DFT results

Compound	Space group	Case	Theory	Remark	Minimum optical phonon frequency ω<sub>min</sub> at the Γ point (imaginary modes negative) [1/cm]
Sc<sub>2</sub>C (discandium carbide)	#164	-	PBEsol	-	210.9
Li<sub>9</sub>NSe<sub>3</sub>	#221	with the lattice vectors of Li<sub>9</sub>NS<sub>3</sub>	PBEsol	-	140.4
CuGaRhTi	#216	+2.4% equibiaxial strain in (111)	PBEsol	-	93.22
As<sub>3</sub>Ga<sub>5</sub>N<sub>2</sub>	#160	at 12 GPa	PBEsol	-	30.32
antifluorite dimagnesium silicide	-	+2% equibiaxial strain in (111)	SevenNet-0+D3(BJ) (machine-learned potential)	-	212.4
Cs2PdH6	Fm-3m	-	PET-OMAD-S (machine-learned potential)	-	57.79
Sc2PdCu	P4/mmm	-	MACE-MPA-0 (machine-learned potential)	-	93.91
Sc2NiTl	P4/mmm	-	PBEsol	-	81.59
In4N2PAs	R3m	-	r2SCAN	-	34.30
Ge<sub>2</sub>InScSe<sub>5</sub>	#156	-	rVV10	-	21.31
MoNbSeTe<sub>3</sub>	#156	-	r²SCAN+rVV10	-	21.82
GeMg<sub>4</sub>Mn<sub>4</sub>Si<sub>3</sub>	#107	+1% [110] uniaxial strain	r2SCAN	not the ground state; doubtful: the cells may be in different spin or electronic states, so their differences needn't come from the stated change	125.6
ISbZn	#63	-	LDA	-	25.74
CdMgP<sub>4</sub>Si<sub>2</sub>	#82	ε<sub>biax</sub> = +2.4% in the (001) plane, all other strains zero	HISS	-	101.7
Al (aluminium)	#191	-	LDA	-	-77.56
GeSb2Te4	R3m	+2% biaxial strain in the (0001) plane	vdW-DF3-opt2	-	39.18